Computed values

Crystal, Symmetry, Case, Method, Result
Al₃CrO₆, R32, -, r²SCAN+U, largest atomic moment 2.40 μB; magnetisation 0.00 T; lead of parallel spins over the best other order -93 meV per magnetic atom
KTl₃Cl₄, P4/mmm, -, r²SCAN+rVV10, net magnetic moment 0.00 μB/atom
VRe2O8, P-3m1, -, r²SCAN+rVV10, largest atomic moment 1.75 μB; magnetisation 0.00 T; lead of parallel spins over the best other order -82 meV per magnetic atom
YNi₄Au, F4̄3m, non-spin-polarized, DFT (r2SCAN), shear modulus 74 GPa; Young's modulus 192 GPa